Simulation summary

At the HSE06-D3(BJ) on r2SCAN+rVV10 geometries level, monolayer HfSe2 on a polar monolayer of CuBiP2Se6 (√3×√3 on 1×1 cells, rotated by 30°, the polar layer strained to fit, as the polar layer's dipole switches from away from HfSe2 to toward it) (remark: not checked against measurements) shows a change in the electrostatic potential step (vacuum above minus below) of 0.577 V.
At the DFT-r2SCAN level, an O atom (bonded to 5 Zn; to 4 Zn without the defect; 3.49 Å from the defect) at an O vacancy (charge +2; the missing O was bonded to 4 Zn; nearest metals Zn at 2.0 Å, Zn at 2.1 Å, Zn at 2.3 Å, Zn at 2.5 Å and Zn at 3.3 Å) in amorphous InZnO_x (In/Zn = 1/5) (remark: such values missed their lab check; a learned potential made the glass; includes a lasting rearrangement of the glass) shows a quadrupole coupling C_Q of ¹⁷O of -2.84 MHz and a field-gradient asymmetry η of 0.87.